DFT results

[LAK with a full core hole on r2SCAN geometries] amorphous InGaZnO4 of low density (5.24 g/cm³), O atom (neighbours Ga at 1.85 Å (which has 4 O), Zn at 1.91 Å (3 O), Zn at 2.06 Å (4 O), Zn at 2.08 Å (3 O); 3.04 Å from the defect) at an O vacancy (charge 0; the missing O was bonded to 1 Ga and 3 Zn; nearest metals Ga at 1.6 Å, Zn at 1.7 Å, Zn at 2.5 Å, Zn at 2.6 Å and Zn at 3.7 Å) (remark: such values missed their lab check; a learned potential made the glass): change in oxygen K-edge X-ray absorption onset energy from that of the same atom without the defect = -0.10 eV, O K-edge NEXAFS centroid shift referenced to the same atom without the defect = 0.12 eV